With rigid-ion Morse (force field), we obtain for orthorhombic Ti3SiO8 (#65) an atomic volume of 9.9 Å3/atom.